When the reaction Ga-O + HF → Ga-F + H-O of one molecule with one Ga-O bond in InGaZnO$_4$ (amorphous) (at one 1.9 Å bond picked as typical, with the attacked Ga bonded to 5 O, and the leaving O to 1 Ga and 3 In at angles of 95°, 97° and 134° to the bond, before the molecule comes) is calculated with r²SCAN+rVV10 (remark: a learned potential made the glass), the Bader charge of the attacked Ga is 1.94 e and the Bader charge of the leaving O is -1.31 e.